First-principles data

The reaction MoCp2H2 → MoH2(C5H5)* + C5H5* (MoCp2H2 = bis(cyclopentadienyl)dihydridomolybdenum) on pristine Pt(111) (1.07 nm² cell, gas at 10 Pa) was studied in transition-state theory on rev-vdW-DF2//r2SCAN+rVV10 (remark: this method missed its lab check on sticking probabilities; a higher saddle may lie on the way; its electronic state is in doubt; the path was followed in a higher electronic state), where its log10(k_rev/s⁻¹) at 250 °C equals 5.8 and its log10 of the reactive uptake coefficient at 250 °C equals 0.0. Within transition-state theory on r2SCAN+rVV10, the reaction Ru(PhEt)(Et-chd) → Ru(PhEt)* + Et-chd* (Ru(PhEt)(Et-chd) = (1-ethyl-1,4-cyclohexadiene)(ethylbenzene)ruthenium) at a full inhibitor layer of bis(dimethylamino)dimethylsilane (bound by SiMe2(NMe2)2 → SiC4H12N* + C2H6N*; 1.1 per nm²) on bare TiN(100) slab (1.78 nm² cell, gas at 10 Pa) (remark: not checked against measurements; a spectator ligand has slipped on or left its metal; a structure isn't fully relaxed; from a constrained structure, not a true saddle; with estimated vibrations) is found to have a log10(k_rev/s⁻¹) at 250 °C of -11.1 and a log10 of the reactive uptake coefficient at 250 °C of -24.2. Within transition-state theory on r2SCAN+rVV10, the reaction RuCp2 → C10H9Ru* + H* (by C-H scission; RuCp2 = bis(cyclopentadienyl)ruthenium) on pristine W(110) (1.13 nm² cell, gas at 10 Pa) (remark: this method missed its lab check on sticking probabilities; crowded by its periodic images; with estimated vibrations) is found to have a log10(k_rev/s⁻¹) at 250 °C of 3.4 and a log10 of the reactive uptake coefficient at 250 °C of 0.0. The reaction HfCp(NMe2)3 → C11H22HfN3* + H* (by C-H scission; HfCp(NMe2)3 = (cyclopentadienyl)tris(dimethylamido)hafnium) at a full inhibitor layer of 3-hexyne (bound by hexyne → C6H9* + ½ H2; 2.7 per nm²) on pristine Cu(111) (1.48 nm² cell, gas at 10 Pa) was studied in transition-state theory on optB88-vdW//r2SCAN+rVV10 (remark: not checked against measurements; a product has no bond to the surface, and might desorb; an unconfirmed saddle; the inhibitors move aside, over an unknown barrier; with estimated vibrations), where its log10(k_rev/s⁻¹) at 250 °C equals 10.6. The reaction MoCl5 → MoCl4* + Cl* at a full inhibitor layer of butanal (bound by butanal → C4H7O* + H*; 3.8 per nm²), less one molecule per cell, on clean C54-TiSi2(001) surface (1.57 nm² cell, gas at 10 Pa) was studied in transition-state theory on optB88-vdW//r2SCAN+rVV10 (remark: not checked against measurements; an unconfirmed saddle; other bonds change too; the inhibitors move aside, over an unknown barrier; the slab has a lower form; with estimated vibrations), where its log10(k_rev/s⁻¹) at 400 °C equals 6.7 and its log10 of the reactive uptake coefficient at 400 °C equals 0.0. The reaction Ru(EtCp)2 → C14H17Ru* + H* (by C-H scission; Ru(EtCp)2 = bis(ethylcyclopentadienyl)ruthenium) at a full inhibitor layer of aniline (bound by aniline + OH* → C6H6N* + H2O; 3.6 per nm²) on wurtzite CoO(0001) with 5.7 bridging OH per nm² (a model of cobalt's native oxide) (1.40 nm² cell, gas at 10 Pa) was studied in transition-state theory on r2SCAN+rVV10 (remark: not checked against measurements; an unconfirmed saddle; other bonds change too; with estimated vibrations), where its log10(k_rev/s⁻¹) at 250 °C equals 9.8. Within transition-state theory on r2SCAN+rVV10, the reaction [C6H5N]H* + Mo(NMe2)4 → [C6H5N]Mo(NMe2)3* + HNMe2 (Mo(NMe2)4 = tetrakis(dimethylamido)molybdenum) at a full inhibitor layer of aniline (bound by aniline → C6H6N* + ½ H2; 2.6 per nm²), less one molecule per cell, on pristine Mo(110) (1.54 nm² cell, gas at 10 Pa) (remark: not checked against measurements; an unconfirmed saddle; with estimated vibrations) is found to have a log10(k_rev/s⁻¹) at 250 °C of 10.1 and a log10 of the reactive uptake coefficient at 250 °C of -1.8. The reaction RuO4 → RuO4* (with its Ru=O added across a bond of the surface's Si, which opens) on amorphous SiO2 with 4.1 F per nm² (1.45 nm² cell, gas at 10 Pa) was studied in transition-state theory on ωB97M-V//r2SCAN+rVV10 (remark: r2SCAN+rVV10 missed its lab check on sticking probabilities; a higher saddle may lie on the way; an unconfirmed saddle; its electronic state is in doubt; one patch of a glass that a learned potential made; the product is barely a minimum; the slab has a lower form; with estimated vibrations), where its log10(k_rev/s⁻¹) at 250 °C equals 12.6. Within transition-state theory on r2SCAN+rVV10, the reaction O-H* + SiMe2(NMe2)2 → O-SiMe2(NMe2)* + HNMe2 (SiMe2(NMe2)2 = bis(dimethylamino)dimethylsilane) on m-ZrO2(-111) hydroxylated with 4.5 bridging OH nm⁻² (1.33 nm² cell, gas at 10 Pa) (remark: this method missed its lab check on sticking probabilities) is found to have a log10(k_rev/s⁻¹) at 250 °C of -2.9 and a log10 of the reactive uptake coefficient at 250 °C of -3.6. Within transition-state theory on optB88-vdW//r2SCAN+rVV10, the reaction RuO4 → RuO3* + O* at a full inhibitor layer of ethanethiol (bound by EtSH → C2H5S* + ½ H2; 6.3 per nm²) on pristine Ru(0001) (1.57 nm² cell, gas at 10 Pa) (remark: not checked against measurements; each molecule is taken to wait as the bound ion; from a constrained structure, not a true saddle; the inhibitors move aside, over an unknown barrier; the rate leaves out the wait in a deeper state, so may be far too fast; the top may be a constrained point on the way into the layer; with estimated vibrations) is found to have a log10(k_rev/s⁻¹) at 250 °C of -6.8 and a log10 of the reactive uptake coefficient at 250 °C of -1.3. The reaction [C4H10O3P]H* + Hf(MeCp)2Me(OMe) → [C4H10O3P]Hf(MeCp)2(OMe)* + CH4 (Hf(MeCp)2Me(OMe) = methoxo(methyl)bis(methylcyclopentadienyl)hafnium) at a full inhibitor layer of butylphosphonic acid (bound by BuPO3H2 + OH* → PC4H10O3* + H2O; 3.3 per nm²) on OH-terminated amorphous HfO2 (6.7 OH nm⁻²) (1.19 nm² cell, gas at 10 Pa) was studied in transition-state theory on HSE06-D3(BJ)//r2SCAN+rVV10 (remark: not checked against measurements; one patch of a glass that a learned potential made; other bonds change too; with estimated vibrations), where its log10(k_rev/s⁻¹) at 250 °C equals 2.7. Within transition-state theory on rev-vdW-DF2//r2SCAN+rVV10, the reaction [C6H5N]H* + Ru(EtCp)2 → [C6H5N]Ru(EtCp)* + EtCpH (Ru(EtCp)2 = bis(ethylcyclopentadienyl)ruthenium) at a full inhibitor layer of aniline (bound by aniline + OH* → C6H6N* + H2O; 4.5 per nm²), less one molecule per cell, on OH-terminated amorphous Al2O3 (7.2 OH nm⁻²) (1.11 nm² cell, gas at 10 Pa) (remark: not checked against measurements; a higher saddle may lie on the way; one patch of a glass that a learned potential made; the slab has a lower form; with estimated vibrations) is found to have a log10(k_rev/s⁻¹) at 250 °C of 4.0 and a log10 of the reactive uptake coefficient at 250 °C of -38.1. Within transition-state theory on r2SCAN+rVV10, the reaction aniline → NHPh* + H* (by N-H scission, opening one of the surface's Si-N bonds) on a-Si3N4 slab terminated by NH2 (4.3 nm⁻²) and NH (4.3 nm⁻²) (1.16 nm² cell, gas at 10 Pa) (remark: this method missed its lab check on sticking probabilities; its edge-sharing tetrahedra may be unusually reactive; one patch of a glass that a learned potential made; the slab has a lower form) is found to have a log10(k_rev/s⁻¹) at 250 °C of 0.0. The reaction [C4H9O3P]H* + Hf(NMe2)4 → [C4H9O3P]Hf(NMe2)3* + HNMe2 (Hf(NMe2)4 = tetrakis(dimethylamido)hafnium) at a full inhibitor layer of butylphosphonic acid (bound by BuPO3H2 + OH* → PC4H10O3* + H2O; 5.6 per nm²), less one molecule per cell, on Cu2O(100) with 5.6 bridging OH per nm² (a model of copper's native oxide) (1.43 nm² cell, gas at 10 Pa) was studied in transition-state theory on r2SCAN+rVV10 (remark: not checked against measurements; a higher saddle may lie on the way; a surface atom is drawn up, over an unknown barrier; from a constrained structure, not a true saddle; includes a rearrangement of the surface; its electronic state is in doubt; other bonds change too; the reference layer relaxed to a lower form; the top may be a constrained point on the way into the layer; with estimated vibrations), where its log10(k_rev/s⁻¹) at 250 °C equals -8.0. The reaction RuEt(CO)2* + H2 → RuH(CO)2* + C2H6 (with further changes of bonds) on Si(100)-(2×1), with one H on each dimer atom, carrying the product of Si-H* + RuCpEt(CO)2 → Si-RuEt(CO)2* + CpH (1.18 nm² cell, gas at 10 Pa) was studied in transition-state theory on rev-vdW-DF2//r2SCAN+rVV10 (remark: not checked against measurements; a lower path may exist; other bonds change too), where its log10(k_rev/s⁻¹) at 250 °C equals 4.6. The reaction N-H* + MoO2Cl2 → N-MoO2Cl* + HCl on AlN(0001), with NH2 on three in four of the top Al atoms and NH3 on the rest (1.00 nm² cell, gas at 10 Pa) was studied in transition-state theory on rev-vdW-DF2//r2SCAN+rVV10 (remark: this method missed its lab check on sticking probabilities; a higher saddle may lie on the way; a lower path may exist; other bonds change too; the adsorbed by-product has given its proton to another atom; the polar slab has an unscreened field; the saddle may be that of another motion), where its log10(k_rev/s⁻¹) at 250 °C equals 2.9. Within transition-state theory on HSE06-D3(BJ)//r2SCAN+rVV10, the reaction O-H* + Ru(EtCp)2 → O-Ru(EtCp)* + EtCpH (Ru(EtCp)2 = bis(ethylcyclopentadienyl)ruthenium) on amorphous MoO3 with 4.1 OH/nm² (model of the native oxide on Mo) (1.46 nm² cell, gas at 10 Pa) (remark: r2SCAN+rVV10 missed its lab check on sticking probabilities; one patch of a glass that a learned potential made) is found to have a log10(k_rev/s⁻¹) at 250 °C of 9.2 and a log10 of the reactive uptake coefficient at 250 °C of -5.3.